Simulation summary

clean Pt(111), C atom (in CH3; bonded to 3 H, and to Pt of the surface) of the adsorbed product of the step OMe* → O* + CH3* (earlier: OMe is adsorbed alone), θ = 0.94 nm⁻² by RPBE ΔSCF on r2SCAN+rVV10 geometries (remark: not checked against measurements; the program warned about the relaxation's electronic state; the product may have lower forms) → core-level C 1s binding-energy shift (relative to C bonded to 3 H and O in gaseous MeOH, after adding the adsorbate-free surface's work function) -3.83 eV
fluorinated (-111) facet of m-HfO<sub>2</sub> (θ_F = 18.3 nm⁻²), C atom (bonded to 2 O and C) of intact adsorbed EtCOOH, θ = 0.76 nm⁻² by PBEsol ΔSCF on r2SCAN+rVV10 geometries (remark: not checked against measurements; the surface is metastable, as it has a lower form; a bond of the surface opens; less sure, as electrons probably drifted into a level that the hole pulls down) → C 1s core-level shift relative to C bonded to 2 O and C in gas-phase EtCOOH 0.92 eV
bare GaN (10-10) substrate, C atom (bonded to O and Mo; one of 5 alike) of intact adsorbed Mo(CO)6, θ = 1.01 nm⁻² by PBEsol ΔSCF on r2SCAN+rVV10 geometries (remark: not checked against measurements; less sure, as electrons probably drifted into a level that the hole pulls down) → C 1s XPS chemical shift vs. C bonded to O and Mo in gaseous molybdenum hexacarbonyl -1.41 eV
clean Mo(110), C atom (in C4H12N2Ti; bonded to 3 H and N; C-N 1.46 Å; one of 3 alike) of the adsorbed product of the step Ti(NMe2)3* → Ti(NMe2)2* + NMe2* (earlier: Ti(NMe2)4 dissociates at its bond to NMe2), θ = 0.89 nm⁻² by RPBE ΔSCF on r2SCAN+rVV10 geometries (remark: not checked against measurements; the product may have lower forms) → core-level C 1s binding-energy shift (relative to C bonded to 3 H and N in gaseous Ti(NMe2)4, a mean over 8 such atoms, after adding the adsorbate-free surface's work function) -0.81 eV
bare, unpassivated (0001) surface of the α polymorph of Al<sub>2</sub>O<sub>3</sub>, C atom (bonded to 3 H and C; one of 4 alike) of intact adsorbed Zr(NEtMe)4, θ = 0.73 nm⁻² by PBEsol ΔSCF on r2SCAN+rVV10 geometries (remark: not checked against measurements) → C 1s core-level shift (CLS) relative to C bonded to 3 H and C in gas-phase Zr(NEtMe)4 -0.19 eV
anatase TiO<sub>2</sub>(101) fluorinated to 5.2 terminal and 5.2 bridging F per nm², C atom (bonded to 3 H and C) of intact adsorbed acetic acid, θ = 0.86 nm⁻² by r2SCAN ΔSCF on r2SCAN+rVV10 geometries (remark: not checked against measurements) → ΔE<sub>B</sub>(C 1s) relative to C coordinated by 3 H and one C in AcOH gas 0.15 eV, initial-state C 1s CLS vs. C with 3 H and one C as nearest neighbors in AcOH vapor 1.42 eV, relaxation contribution to the C 1s chemical shift, referenced to carbon bonded to 3 H and one C in the free AcOH molecule -1.27 eV
Si0.5Ge0.5(100)-(2×1), with one H on each dimer atom, C atom (in C5H5Mg; bonded to H, 2 C and Mg; one of 5 alike) of the adsorbed product of the step Si-H* + MgCp2 → Si-Mg(C5H5)* + CpH, coverage 0.82 per nm² by r2SCAN ΔSCF on r2SCAN+rVV10 geometries (remark: not checked against measurements; one random arrangement of the alloy; the product may have lower forms) → C 1s CLS (zero at C attached to H, 2 C and Mg in gas-phase Mg(Cp)2) -0.52 eV, initial-state part of the C 1s binding-energy shift relative to C bonded to H, 2 C and Mg in gas-phase MgCp2 0.67 eV, final-state relaxation contribution to the C 1s core-level binding-energy shift vs. gaseous MgCp2 (C bonded to H, 2 C and Mg) -1.19 eV
clean Ru(0001), C atom (bonded to 3 H and C; one of 8 alike) of intact adsorbed Hf(OiPr)4, θ = 0.63 nm⁻² by r2SCAN ΔSCF on r2SCAN+rVV10 geometries (remark: not checked against measurements) → core-level C 1s binding-energy shift (relative to C bonded to 3 H and C in gaseous Hf(OiPr)4, after adding the adsorbate-free surface's work function) -0.63 eV, initial-state part of the C 1s shift (relative to C bonded to 3 H and C in gaseous Hf(OiPr)4, after adding the adsorbate-free surface's work function) 1.48 eV, final-state (screening) part of the C 1s shift (relative to C bonded to 3 H and C in gaseous Hf(OiPr)4, after adding the adsorbate-free surface's work function) -2.11 eV
clean Al(111), C atom (bonded to H, O and 2 C) of intact adsorbed AlMe2(OiPr), θ = 0.91 nm⁻² by RPBE ΔSCF on r2SCAN+rVV10 geometries (remark: not checked against measurements) → core-level C 1s binding-energy shift (relative to C bonded to H, O and 2 C in gaseous AlMe2(OiPr), after adding the adsorbate-free surface's work function) -1.16 eV
TiN(111), with a full layer of NH in the places of the next N, C atom (in CO2; bonded to 2 O, and to N of the surface) of reacted CO2 (turned into CHNO2 (with NH from the slab, on Ti)), coverage 1.08 per nm² by RPBE ΔSCF on r2SCAN+rVV10 geometries (remark: not checked against measurements; an idealized termination; other products may be lower) → XPS chemical shift of C 1s vs. C bonded to 2 O in CO<sub>2</sub>(g) (adsorbate-free surface work function added) -7.09 eV
amorphous InGaZnO<sub>4</sub> with 6.9 OH groups/nm², C atom (in C6H18N3Ti; bonded to 3 H and N; one of 6 alike) of the adsorbed product of the step O-H* + Ti(NMe2)4 → O-Ti(NMe2)3* + HNMe2, θ = 0.86 nm⁻² by HSE06 ΔSCF on r2SCAN+rVV10 geometries (remark: not checked against measurements; one small patch, and a learned potential made the glass; the surface is metastable, as it has a lower form; the product may have lower forms) → C 1s BE shift, ref. C bonded to 3 H and N in gaseous Ti(NMe2)4, averaged over 8 such atoms -0.57 eV
bare Cu<sub>2</sub>O (111) substrate, C atom (in C8H21N2Si; bonded to 3 H and C; one of 5 alike) of reacted SiH2(NHtBu)2 (split into C8H21N2Si (on Cu and O) and OH (with O from the slab, with no bond to the surface)), θ = 0.81 nm⁻² by HSE06 ΔSCF on r2SCAN+rVV10 geometries (remark: not checked against measurements; another termination may be more stable; the surface is metastable, as it has a lower form; includes a rearrangement of the slab; other products may be lower) → core-level C 1s binding-energy shift (relative to C bonded to 3 H and C in gaseous SiH2(NHtBu)2) -0.37 eV
β-Si<sub>3</sub>N<sub>4</sub>(0001) (6.0 NH<sub>2</sub>/nm², 6.0 NH/nm²), C atom (in C4H12N2Si; bonded to 2 H and N) of the adsorbed product of the step N-SiH(NMe2)2* + H → N-SiH(NMe2)(NMeCH2)* + H2 (earlier: SiH(NMe2)3 binds at N-H and loses NMe2 as HNMe2), θ = 0.67 nm⁻² by r2SCAN ΔSCF on r2SCAN+rVV10 geometries (remark: not checked against measurements; the product may have lower forms; less sure, as electrons probably drifted into a level that the hole pulls down; about the mean of a spin-split line) → E<sub>B</sub>(C 1s) − E<sub>B</sub>(C 1s, C bonded to 3 H and N in gas-phase SiH(NMe2)3) -2.35 eV, ΔBE_FS(C 1s) vs. C bonded to 3 H and N in gas-phase HSi(NMe2)3 -1.53 eV
bare W(110), C atom (bonded to H and 2 C, and to W of the surface; one of 4 alike) of intact adsorbed MgCp2, coverage 0.88 per nm² by r2SCAN ΔSCF on r2SCAN+rVV10 geometries (remark: not checked against measurements; partly dissociated, with a bond stretched by over 18%) → core-level C 1s binding-energy shift (relative to C bonded to H, 2 C and Mg in gaseous MgCp2, after adding the adsorbate-free surface's work function) -1.30 eV, initial-state part of the C 1s shift (relative to C bonded to H, 2 C and Mg in gaseous MgCp2, after adding the adsorbate-free surface's work function) 1.38 eV, final-state (screening) part of the C 1s shift (relative to C bonded to H, 2 C and Mg in gaseous MgCp2, after adding the adsorbate-free surface's work function) -2.68 eV
SiO<sub>2</sub>/4H-SiC(11-20), C atom (bonded to 3 Si at 1.78 to 1.81 Å; 2.0 Å from the defect's centre; 5.4 Å into the 4H-SiC from the interface) at a Si vacancy (charge -2; spin moment 2 μB; 3.8 Å into the 4H-SiC from the interface) in a stack by r2SCAN ΔSCF on HSE06 geometries (remark: atoms' shifts narrowly missed their lab check; one small model of the interface; the mean of any spin-split line) → C 1s XPS chemical shift from the mean binding energy in the defect-free 4H-SiC interior -2.54 eV
clean, symmetrically dimerized (2×1) diamond(100) surface, C atom (in C2H5S; bonded to 3 H and C) of reacted EtSH (split into C2H5S (on C) and H (on C)), θ = 0.99 nm⁻² by PBEsol ΔSCF on r2SCAN+rVV10 geometries (remark: not checked against measurements; other products may be lower) → C 1s core-level shift vs. C bonded to 3 H and C in gaseous EtSH -0.58 eV